formula, symmetry, system, functional, remark, result
TiTaSn, -, "(001) film, about 7 Å thick, with Al for the outermost Sn", LDA, -, WF 4.09 eV
Ba2CuSn3, Fmmm, "neutral Ba vacancy (next to 4 Cu and 8 Sn), 24-atom cell", GGA-PBEsol, -, mean density of states in a window of roughly ±0.4 eV centred on EF 0.479 states/eV per atom
cubic InAgZr6, No. 200, "Ga_In, 1 of 4 replaced", r²SCAN+D3(BJ)-ATM+SOC, -, mean density of states in a window of roughly ±0.4 eV centred on EF 0.910 states/eV per atom
Li4SSe, P4/mmm, "neutral Se-on-S antisite, 48-atom cell, from the pure elements", N12, -, formation energy 0.31 eV
monoclinic W3Zr3N4(100) surface, No. 5, 3.9 Å slab, r²SCAN, -, WF 3.24 eV
Pt4Rh4Ru, -, "(100)-oriented slab, roughly 8 angstroms thick, using the ordered phase's crystallographic axes, outermost platinum atoms replaced by nickel", HSE, -, mean density of states in a window of roughly ±0.2 eV centred on EF 0.818 states/eV per atom
CaNb2Pt2, Fmmm, -, HSE, -, atomic volume 20.6 A^3/atom
tetragonal Fe2La2GeSi, No. 99, "neutral Fe_Ge, simulation box of 24 atoms", HSE, -, spin polarization near EF -42.54 %; maximum atom-resolved spin moment 3.112 μ_B
orthorhombic Cu2SrO3, No. 59, "H_O (6-fold site), 1 of 24 replaced", GGA-PBEsol, -, ΔE_sub 2.53 eV
HfNiAs2, -, "(001)-oriented slab, roughly 13 angstroms thick, using the ordered phase's crystallographic axes, outermost arsenic atoms replaced by bismuth", GGA-PBEsol, -, nearest-neighbor distance averaged over all atoms 2.484 Å; distance between the outermost atomic planes 12.72 Å; distance from a substituent to the closest unsubstituted atom of the slab 2.696 Å
orthorhombic AlIn2Sb3, No. 44, -, r²SCAN, -, atomic volume 33.2 A^3/atom
triclinic Y6As2PTe3, No. 2, "Se_Te (site 2 of 2), 1 of 9 replaced", PET-OMAD-S (machine-learned potential), -, ΔE_sub -0.73 eV
rhombohedral FeMo3Ta2, No. 166, -, PBEsol+DMFT, -, theoretical energy gap 0.00 eV
Ag2Zn2AlGaTe6, P1, -, r²SCAN, -, mixing enthalpy with respect to Cm AgZnGaTe3 and Cm AgZnAlTe3 0.239 meV atom⁻¹
VTaMo2O10, P4mm, -, GGA-PBEsol, -, mean density of states in a window of roughly ±0.4 eV centred on EF 0.278 states/eV per atom; spin polarization near EF -4.53 %; maximum atom-resolved spin moment 0.457 μ_B
Ba4Cu3O6Se, Im-3m, "neutral Se-on-Cu antisite, 28-atom cell", r²SCAN, -, mean density of states in a window of roughly ±0.4 eV centred on EF 0.179 states/eV per atom
tetragonal Pt2RuNb, No. 123, "neutral H_i, simulation box of 32 atoms", r²SCAN+SOC, -, mean density of states in a window of roughly ±0.4 eV centred on EF 0.543 states/eV per atom
InAl5As4Sb2, P3m1, -, LAK, -, theoretical energy gap between occupied and unoccupied states 0.208 eV
tetragonal Rh5Sc2B2Ge, No. 127, "Si_Ge, 1 of 4 replaced", HSE, -, mean density of states in a window of roughly ±0.4 eV centred on EF 0.174 states/eV per atom
hexagonal Cu2Ca2AsSb(11-20) surface, No. 187, 4.3 Å slab, r²SCAN, -, E_vac − E_VBM 4.08 eV
rhombohedral Sn2InAu2Sb, No. 160, "neutral Au_Sn (next to 4 Au, 3 Sb and 3 Sn), simulation box of 24 atoms", r²SCAN, -, average outward breathing displacement of the defect's nearest neighbours -0.050 Å; maximum host-atom displacement Δr_max 0.177 Å
tetragonal Ga4ZnIr, No. 140, "neutral V_Ir, supercell size: 24 atoms, reference: pure elements", MACE-MPA-0 (machine-learned potential), -, formation energy 1.96 eV
tetragonal MoV2O6(001) surface, No. 136, 16.5 Å slab, r²SCAN, doubtful, maximum atom-resolved spin moment 1.393 μ_B
tetragonal ZnAs2(001) surface, No. 96, 9.7 Å slab, HSEsol, -, conduction band minimum below the vacuum level 3.42 eV